DFT results

Compound  Symmetry  System  Method  Remark  Result
ordered Mg0.25Cd0.625Hg0.125Te  Cm  -  r2SCAN  -  a 16.02 Å; lattice parameter b 9.240 Å; c-axis length 8.006 Å
CaMn2I6  P-31m  S_I, on 1 of 18 sublattice sites  r²SCAN+rVV10  -  a 7.261 Å; c-axis length 6.936 Å; average bond length at the dopant site (3 nearest neighbors) 2.499 Å; change in cell volume per atom -2.074 %
Hf3Zr2C2N3  C2/m  Sn_Zr, on 1 of 6 sublattice sites  r2SCAN  -  a 5.654 Å; lattice parameter b 3.264 Å; c-axis length 13.44 Å; average bond length at the dopant site (6 nearest neighbors) 2.291 Å; change in cell volume per atom 0.973 %
IrAl3  P63/mmc  Pt_Ir, doped with 5.56% platinum  r2SCAN  -  a 4.275 Å; c-axis length 7.739 Å; average bond length at the dopant site (11 nearest neighbors) 2.694 Å; change in cell volume per atom 0.139 %
Fe3Ir  Fm-3m  -  r2SCAN  -  a 5.883 Å; crystallographic density D_x 11.74 g/cm^3; average nearest-neighbor distance ⟨d_NN⟩ 2.547 Å; mean nearest-neighbour (NN) distance of iron for a coordination number of 8 2.547 Å
BaSc2Pt2  I4/mmm  Ti_Sc, on 1 of 10 sublattice sites  r2SCAN  -  a 4.542 Å; c-axis length 11.70 Å; average bond length at the dopant site (4 nearest neighbors) 2.619 Å; change in cell volume per atom -1.093 %
ZrIBr2  Cmcm  Se_Br, on 1 of 16 sublattice sites  r²SCAN+D3(BJ)  -  a 11.79 Å; lattice parameter b 7.232 Å; c-axis length 6.356 Å; average bond length at the dopant site (2 nearest neighbors) 2.561 Å; change in cell volume per atom 0.187 %
Ta9VGe6  Amm2  -  r2SCAN  -  a 5.260 Å; lattice parameter b 13.13 Å; c-axis length 7.661 Å
Sr7H12Br2  P-6  -  r2SCAN  -  a 10.05 Å; c-axis length 4.004 Å
Ni12AgSn3  P4/mmm  Co_Ni (site 1 of 5), doped with 4.17% cobalt  PBEsol  -  a 3.673 Å; c-axis length 14.62 Å; average bond length at the dopant site (12 nearest neighbors) 2.571 Å; change in cell volume per atom 0.111 %
Mn2Fe3Pt2Ni3  P4mm  -  r2SCAN  not the ground state  a 2.731 Å; c-axis length 17.24 Å
Fe6IrGa  R-3m  -  r2SCAN  -  a 4.129 Å; c-axis length 20.34 Å